Within HSE06, Se on As's site next to a vacancy of Ga in zinc-blende GaAs in F-43m (charge 0, spin 1, about Cs symmetry, nucleus: As with 3 Ga at 2.44 to 2.47 Å, 3.63 Å from the atom with the most spin) (remark: the ground state is unsure; the isotropic part lacks core polarization; in a test radical the isotropic part was over 25% off the all-electron value) is found to have a principal ⁷⁵As hyperfine value (smallest in size) of 209 MHz, a principal ⁷⁵As hyperfine value (middle in size) of 211 MHz and a principal ⁷⁵As hyperfine value (largest in size) of 326 MHz.